Computed values

DFT-r2SCAN run on Ti3Ni3GeSi2 (space group No. 189) finished: principal EFG component V_zz at the Si site = -0.54 ×10²¹ V/m², asymmetry parameter η of the Si EFG tensor = 0.00
DFT-r2SCAN run on Sc3Hf2Cu3 (space group No. 71) finished: principal EFG component V_zz at the Hf site = 19.5 ×10²¹ V/m², asymmetry parameter η of the Hf EFG tensor = 0.42, absolute value of eQV_zz/h at the hafnium nucleus = 1592 MHz, maximum hafnium nuclear quadrupole resonance (NQR) frequency = 335 MHz
r2SCAN+rVV10 run on NaSrTaS4 (space group P21/m) finished: principal EFG component V_zz at the Na site = -0.42 ×10²¹ V/m², asymmetry parameter η of the Na EFG tensor = 0.94, absolute value of eQV_zz/h at the sodium nucleus = 1.07 MHz, maximum sodium nuclear quadrupole resonance (NQR) frequency = 0.608 MHz, principal EFG component V_zz at the Sr site = 3.26 ×10²¹ V/m², asymmetry parameter η of the Sr EFG tensor = 0.95
DFT-r2SCAN run on sodium monouranate (space group No. 65) finished: principal EFG component V_zz at the Na site = -0.75 ×10²¹ V/m², asymmetry parameter η of the Na EFG tensor = 0.98, absolute value of eQV_zz/h at the sodium nucleus = 1.88 MHz, maximum sodium nuclear quadrupole resonance (NQR) frequency = 1.08 MHz, principal EFG component V_zz at the U site = -85.4 ×10²¹ V/m², asymmetry parameter η of the U EFG tensor = 0.15
DFT-r2SCAN run on Na2Cr2US6 (space group No. 12) finished: principal EFG component V_zz at the Na site = -0.55 ×10²¹ V/m², asymmetry parameter η of the Na EFG tensor = 0.28, absolute value of eQV_zz/h at the sodium nucleus = 1.38 MHz, maximum sodium nuclear quadrupole resonance (NQR) frequency = 0.700 MHz, principal EFG component V_zz at the Cr site = -0.66 ×10²¹ V/m², asymmetry parameter η of the Cr EFG tensor = 0.02
DFT-r2SCAN run on Fr4NaHg3F12 (space group No. 229) finished: principal EFG component V_zz at the Fr site = -1.85 ×10²¹ V/m², asymmetry parameter η of the Fr EFG tensor = 0.00, principal EFG component V_zz at the Na site = 0.00 ×10²¹ V/m²
r2SCAN+rVV10 run on Ba2SnTeS5 (space group Cmc21) finished: principal EFG component V_zz at the Sn site = -7.85 ×10²¹ V/m², asymmetry parameter η of the Sn EFG tensor = 0.83, principal EFG component V_zz at the Te site = -71.3 ×10²¹ V/m², asymmetry parameter η of the Te EFG tensor = 0.16
DFT-r2SCAN run on Mg2AgAl (space group Cmcm) finished: principal EFG component V_zz at the Al site = 2.03 ×10²¹ V/m², asymmetry parameter η of the Al EFG tensor = 0.39, absolute value of eQV_zz/h at the aluminum nucleus = 7.18 MHz, maximum aluminum nuclear quadrupole resonance (NQR) frequency = 2.09 MHz
DFT-r2SCAN run on PaFeH6 (space group R-3m) finished: principal EFG component V_zz at the Fe site = -2.02 ×10²¹ V/m², asymmetry parameter η of the Fe EFG tensor = 0.02, principal EFG component V_zz at the H site = 0.93 ×10²¹ V/m², asymmetry parameter η of the H EFG tensor = 0.58, absolute value of eQV_zz/h at the hydrogen nucleus = 0.064 MHz, maximum hydrogen nuclear quadrupole resonance (NQR) frequency = 0.058 MHz
DFT-r2SCAN run on Sr2NiCuGa2 (space group No. 72) finished: principal EFG component V_zz at the Sr site = 0.68 ×10²¹ V/m², asymmetry parameter η of the Sr EFG tensor = 0.47, absolute value of eQV_zz/h at the strontium nucleus = 5.00 MHz, maximum strontium nuclear quadrupole resonance (NQR) frequency = 0.818 MHz, principal EFG component V_zz at the Ni site = 0.78 ×10²¹ V/m², asymmetry parameter η of the Ni EFG tensor = 0.11
DFT-r2SCAN run on caesium sulfamate (space group No. 14) finished: principal EFG component V_zz at the Cs site = 3.87 ×10²¹ V/m², asymmetry parameter η of the Cs EFG tensor = 0.71, absolute value of eQV_zz/h at the cesium nucleus = 0.321 MHz, maximum cesium nuclear quadrupole resonance (NQR) frequency = 0.065 MHz, principal EFG component V_zz at the N site = -8.63 ×10²¹ V/m², asymmetry parameter η of the N EFG tensor = 0.40
DFT-r2SCAN run on NaFeVSe3 (space group P21/m) finished: principal EFG component V_zz at the Na site = 0.57 ×10²¹ V/m², asymmetry parameter η of the Na EFG tensor = 0.17, absolute value of eQV_zz/h at the sodium nucleus = 1.45 MHz, maximum sodium nuclear quadrupole resonance (NQR) frequency = 0.726 MHz, principal EFG component V_zz at the Fe site = -1.59 ×10²¹ V/m², asymmetry parameter η of the Fe EFG tensor = 0.27
r2SCAN+rVV10 run on C15H12BrNO2S (space group P-1) finished: principal EFG component V_zz at the N site = -8.05 ×10²¹ V/m², asymmetry parameter η of the N EFG tensor = 0.19, absolute value of eQV_zz/h at the nitrogen nucleus = 3.98 MHz, maximum nitrogen nuclear quadrupole resonance (NQR) frequency = 3.17 MHz, principal EFG component V_zz at the S site = 16.0 ×10²¹ V/m², asymmetry parameter η of the S EFG tensor = 0.66
DFT-r2SCAN run on calcium thioaluminate (space group No. 66) finished: principal EFG component V_zz at the Ca site = 1.31 ×10²¹ V/m², asymmetry parameter η of the Ca EFG tensor = 0.64, absolute value of eQV_zz/h at the calcium nucleus = 1.29 MHz, maximum calcium nuclear quadrupole resonance (NQR) frequency = 0.265 MHz, principal EFG component V_zz at the Al site = -1.39 ×10²¹ V/m², asymmetry parameter η of the Al EFG tensor = 0.33
DFT-r2SCAN run on Pd6AuAl (space group No. 123) finished: principal EFG component V_zz at the Al site = -0.41 ×10²¹ V/m², asymmetry parameter η of the Al EFG tensor = 0.00, absolute value of eQV_zz/h at the aluminum nucleus = 1.46 MHz, maximum aluminum nuclear quadrupole resonance (NQR) frequency = 0.437 MHz
r2SCAN+rVV10 run on CsTl2CaCl5 (space group No. 71) finished: principal EFG component V_zz at the Ca site = 0.75 ×10²¹ V/m², asymmetry parameter η of the Ca EFG tensor = 0.74, absolute value of eQV_zz/h at the calcium nucleus = 0.738 MHz, maximum calcium nuclear quadrupole resonance (NQR) frequency = 0.149 MHz
r2SCAN+U+rVV10 run on RbCuCl3 (space group Pbcn) finished: principal EFG component V_zz at the Rb site = 2.72 ×10²¹ V/m², asymmetry parameter η of the Rb EFG tensor = 0.18, absolute value of eQV_zz/h at the rubidium nucleus = 8.76 MHz, maximum rubidium nuclear quadrupole resonance (NQR) frequency = 4.41 MHz, principal EFG component V_zz at the Cu site = -15.8 ×10²¹ V/m², asymmetry parameter η of the Cu EFG tensor = 0.31
r2SCAN+rVV10 run on C10H6F4I2N2S (space group P-1) finished: principal EFG component V_zz at the S site = 21.9 ×10²¹ V/m², asymmetry parameter η of the S EFG tensor = 0.36, absolute value of eQV_zz/h at the sulfur nucleus = 36.7 MHz, maximum sulfur nuclear quadrupole resonance (NQR) frequency = 18.8 MHz
DFT-r2SCAN run on CaGaTeO6 (space group P-31c) finished: principal EFG component V_zz at the Ca site = -1.05 ×10²¹ V/m², asymmetry parameter η of the Ca EFG tensor = 0.00, absolute value of eQV_zz/h at the calcium nucleus = 1.03 MHz, maximum calcium nuclear quadrupole resonance (NQR) frequency = 0.221 MHz, principal EFG component V_zz at the Ga site = 2.31 ×10²¹ V/m², asymmetry parameter η of the Ga EFG tensor = 0.00
DFT-r2SCAN run on ScHfCS (space group No. 164) finished: principal EFG component V_zz at the Sc site = 0.68 ×10²¹ V/m², asymmetry parameter η of the Sc EFG tensor = 0.00, absolute value of eQV_zz/h at the scandium nucleus = 3.64 MHz, maximum scandium nuclear quadrupole resonance (NQR) frequency = 0.779 MHz, principal EFG component V_zz at the Hf site = 0.63 ×10²¹ V/m², asymmetry parameter η of the Hf EFG tensor = 0.00
DFT-r2SCAN run on Mg8RuZn2 (space group No. 12) finished: principal EFG component V_zz at the Ru site = -2.46 ×10²¹ V/m², asymmetry parameter η of the Ru EFG tensor = 0.40, absolute value of eQV_zz/h at the ruthenium nucleus = 27.3 MHz, maximum ruthenium nuclear quadrupole resonance (NQR) frequency = 7.96 MHz, principal EFG component V_zz at the Zn site = 3.11 ×10²¹ V/m², asymmetry parameter η of the Zn EFG tensor = 0.48
r2SCAN+rVV10 run on Na2LiTaSe4 (space group No. 111) finished: principal EFG component V_zz at the Se site = 1.14 ×10²¹ V/m², asymmetry parameter η of the Se EFG tensor = 0.18
r2SCAN+rVV10 run on Ca3Cu2Ge2P4 (space group No. 164) finished: principal EFG component V_zz at the Cu site = 12.6 ×10²¹ V/m², asymmetry parameter η of the Cu EFG tensor = 0.00, absolute value of eQV_zz/h at the copper nucleus = 66.8 MHz, maximum copper nuclear quadrupole resonance (NQR) frequency = 33.4 MHz, principal EFG component V_zz at the Ge site = -4.03 ×10²¹ V/m², asymmetry parameter η of the Ge EFG tensor = 0.00
r2SCAN+rVV10 run on Tl4YAc3S8 (space group R-3m) finished: principal EFG component V_zz at the Y site = 1.66 ×10²¹ V/m², asymmetry parameter η of the Y EFG tensor = 0.00, principal EFG component V_zz at the Ac site = 16.3 ×10²¹ V/m², asymmetry parameter η of the Ac EFG tensor = 0.37
r2SCAN+rVV10 run on K2Hg3Ge2Se8 (space group No. 41) finished: principal EFG component V_zz at the K site = -0.48 ×10²¹ V/m², asymmetry parameter η of the K EFG tensor = 0.57, absolute value of eQV_zz/h at the potassium nucleus = 0.693 MHz, maximum potassium nuclear quadrupole resonance (NQR) frequency = 0.365 MHz, principal EFG component V_zz at the Ge site = 3.11 ×10²¹ V/m², asymmetry parameter η of the Ge EFG tensor = 0.97
DFT-r2SCAN run on Mg2GaSn2 (space group No. 36) finished: principal EFG component V_zz at the Ga site = -2.81 ×10²¹ V/m², asymmetry parameter η of the Ga EFG tensor = 0.27, absolute value of eQV_zz/h at the gallium nucleus = 11.6 MHz, maximum gallium nuclear quadrupole resonance (NQR) frequency = 5.87 MHz
DFT-r2SCAN run on CaAu4Zn6 (space group P-6m2) finished: principal EFG component V_zz at the Ca site = -1.32 ×10²¹ V/m², asymmetry parameter η of the Ca EFG tensor = 0.00, absolute value of eQV_zz/h at the calcium nucleus = 1.30 MHz, maximum calcium nuclear quadrupole resonance (NQR) frequency = 0.279 MHz
r2SCAN+rVV10 run on phosphonium bromide (space group No. 129) finished: principal EFG component V_zz at the Br site = 0.66 ×10²¹ V/m², asymmetry parameter η of the Br EFG tensor = 0.00, absolute value of eQV_zz/h at the bromine nucleus = 4.96 MHz, maximum bromine nuclear quadrupole resonance (NQR) frequency = 2.48 MHz
r2SCAN+rVV10 run on C26H8F2N4S4 (space group No. 2) finished: principal EFG component V_zz at the F site = 27.5 ×10²¹ V/m², asymmetry parameter η of the F EFG tensor = 0.19
DFT-r2SCAN run on BeP2 (space group P41212) finished: principal EFG component V_zz at the Be site = 0.109 ×10²¹ V/m², asymmetry parameter η of the Be EFG tensor = 0.83, absolute value of eQV_zz/h at the beryllium nucleus = 0.140 MHz, maximum beryllium nuclear quadrupole resonance (NQR) frequency = 0.077 MHz
DFT-r2SCAN run on SrHfGeO5 (space group No. 15) finished: principal EFG component V_zz at the Sr site = 11.8 ×10²¹ V/m², asymmetry parameter η of the Sr EFG tensor = 0.62, absolute value of eQV_zz/h at the strontium nucleus = 86.8 MHz, maximum strontium nuclear quadrupole resonance (NQR) frequency = 14.0 MHz, principal EFG component V_zz at the Hf site = -39.2 ×10²¹ V/m², asymmetry parameter η of the Hf EFG tensor = 0.26
r2SCAN+rVV10 run on Sr4TeS3 (space group R-3m) finished: principal EFG component V_zz at the Te site = 8.77 ×10²¹ V/m², asymmetry parameter η of the Te EFG tensor = 0.00